{"formula": "Hf2IrSi2", "sg": "P4/mbm, no. 127", "xc": "PET-OMat-S (machine-learned potential)", "ΔE_f [eV/atom]": -1.0}
{"formula": "MgHgCdSe3", "sg": "P3m1, no. 156", "case": "in the unit cell of MgHgCdS3", "xc": "PBE0@PBE", "theoretical electronic band gap [eV]": 2.1}
{"formula": "MgRuCuZn", "sg": "Pmmm", "xc": "r2SCAN meta-GGA", "longest Zn–X distance (X = first-shell neighbor) [Å]": 2.845}
{"formula": "Fe3Co2Pt", "sg": "P-3m1, no. 164", "xc": "EAM (force field)", "average volume per atom [Å^3/atom]": 11}
{"formula": "Sc3InS6", "sg": "Cmc2_1, no. 36", "xc": "PET-MAD-S 1.6 (machine-learned potential)", "average volume per atom [Å^3/atom]": 21}
{"formula": "NbCo8", "sg": "I4/mmm, no. 139", "xc": "DFT (PBEsol)", "average volume per atom [Å^3/atom]": 11}
{"formula": "VMo3SSe7", "sg": "Pm, no. 6", "xc": "DFT (PBEsol)", "remark": "doubtful: it includes the strain energy of another functional's geometry", "ΔE_f [eV/atom]": -0.7}
{"formula": "CaCrIrGe2", "sg": "I-4m2, no. 119", "xc": "HISS", "net spin moment [Bohr magnetons per atom]": 0.6}